harmonic transition-state theory on RPBE//rev-vdW-DF2 predicts that the reaction Mo(acac)* + O* → Mo(CH3C(O)CHC(CH2)O)* + OH* on Mo(111) (acac: acetylacetonate) has a log10 of the forward rate constant in s⁻¹ (200 °C, per site at unit coverages) of 6.1, a log10 of the forward rate constant in s⁻¹ (300 °C, per site at unit coverages) of 7.1, a log10 of the forward rate constant in s⁻¹ (400 °C, per site at unit coverages) of 7.9 and a log10 of the backward rate constant in s⁻¹ (300 °C, per site at unit coverages) of 7.3.

harmonic transition-state theory on rev-vdW-DF2 gives the reaction Ru(Me-amd)2(CO)2* → Ru(Me-amd)2(CO)* + CO* on Ru(0001) (Me-amd: N,N'-dimethylacetamidinate) (remark: this method missed its lab check on barriers) a log10 of the forward rate constant in s⁻¹ (200 °C) of 7.8, a log10 of the forward rate constant in s⁻¹ (300 °C) of 8.6, a log10 of the forward rate constant in s⁻¹ (400 °C) of 9.1, a log10 of the backward rate constant in s⁻¹ (300 °C, per site at unit coverages) of -2.7 and a log10 of the reaction probability per collision from the gas (300 °C) of 0.0.

harmonic transition-state theory on r2SCAN+rVV10//rev-vdW-DF2 predicts that the reaction Rh(C2H4)2(Cp)* → Rh(C2H4)2* + (Cp)* on Rh(111) (remark: the same calculation in rev-vdW-DF2 missed its lab check on barriers; the path may rise further; only an estimate, as no saddle converged; the slab's lower magnetic state isn't used) has a log10 of the forward rate constant in s⁻¹ (200 °C) of 7.2, a log10 of the forward rate constant in s⁻¹ (300 °C) of 8.3, a log10 of the forward rate constant in s⁻¹ (400 °C) of 9.0, a log10 of the backward rate constant in s⁻¹ (300 °C, per site at unit coverages) of -10.5 and a log10 of the reaction probability per collision from the gas (300 °C) of 0.0.

harmonic transition-state theory on optB88-vdW//rev-vdW-DF2 predicts that CCH2CHC(a) → CCHCHC(a) + H(a) on the Ir(211) facet (remark: the same calculation in rev-vdW-DF2 missed its lab check on barriers) has a log10 of the forward rate constant in s⁻¹ (200 °C) of 2.6, a log10 of the forward rate constant in s⁻¹ (300 °C) of 4.4, a log10 of the forward rate constant in s⁻¹ (400 °C) of 5.7 and a log10 of the backward rate constant in s⁻¹ (300 °C, per site at unit coverages) of 2.1.

harmonic transition-state theory on RPBE//rev-vdW-DF2 predicts that the dissociation of adsorbed BO into adsorbed B and O on Si-terminated tetragonal MoSi2(112) (remark: a lower path, on which other bonds change too, may exist) has a log10 of the forward rate constant in s⁻¹ (200 °C) of -5.6, a log10 of the forward rate constant in s⁻¹ (300 °C) of -2.3 and a log10 of the forward rate constant in s⁻¹ (400 °C) of 0.0.